DFT results

| crystal | space group | case | functional | average nearest-neighbor distance [Å] | distance between the top and bottom atomic planes of the slab [Å] | shortest interatomic distance [Å] |
|---|---|---|---|---|---|---|
| CuO | P42/mmc | (101) surface, 7.5 Å film | LDA | 1.836 | 5.944 | 1.799 |
| (010) BC5Li surface | Amm2 | film thickness 3.8 Å | GGA-PBE | 1.455 | 2.563 | 1.252 |
| (100) B2Nb3 surface | P4/mbm | film thickness 6.2 Å | GGA-PBE | 2.135 | 4.930 | 1.758 |
| (11-20) AuGaLi4Mg2 surface | R3m | film thickness 6.9 Å | GGA-PBE | 2.745 | 4.903 | 2.624 |